Computed values

At the r2SCAN meta-GGA level, Sc7In3N2 (Cmmm) shows an elongation of the equilibrium shape of 1.08, a flatness of the equilibrium shape of 1.578, a share of the equilibrium shape on its main form of face of 42 %, a mean surface energy of the equilibrium shape of 1.21 J/m², a formation energy of a 5 nm particle of -0.922 eV per atom and a sphericity of the equilibrium shape of 0.86. According to r²SCAN+rVV10, Y4GaN3 (P63/mmc) has a volume of 17 Å³ per atom. According to HISS, Cu2HgSiSeS3 (Cm, No. 8) has a theoretical band gap by HISS of 1.85 eV and a theoretical excess of the least direct gap over the band gap by HISS of 0.00 eV. According to r2SCAN meta-GGA, the neutral point defect V_Al in Nb5Al2C3 (R-3m, No. 166) (aluminum chemical potential at its upper limit) has a formation energy of 3.2 eV. According to HSE06 hybrid DFT, Cu2GeSe2S (Cc, No. 9) has a formation energy of -0.4 eV per atom. According to DFT (PBEsol), Nb4GaC2(131) (Cmcm, No. 63) has a surface energy of 2.6 J/m². At the r²SCAN+rVV10 level, the neutral point defect V_Te in BiSb3Te6 (R3m, No. 160) shows a change of the net moment by a vacancy of 0.00 μB. At the r²SCAN+rVV10 level, samarium monobismuthide (SmBi) (Fm-3m, No. 225) (remark: 4f moments left out) shows a net magnetic moment of 0.0 μB per atom. At the r2SCAN meta-GGA level, SnP4O12 (Pbcn, No. 60) shows a formation energy of -2.2 eV per atom. According to r2SCAN meta-GGA, Ta3MoCo2(012) (Fmm2, No. 42) (nonmagnetic calculation) has a surface energy of 3.1 J/m². At the r2SCAN meta-GGA level, TaVN (P4/nmm) shows a volume of 12 Å³ per atom. According to DD-r²SCANH with spin-orbit coupling, CaBi2O4 (C2/m, No. 12) has an excess of the least direct gap over the band gap by DD-r2SCANH of 0.21 eV.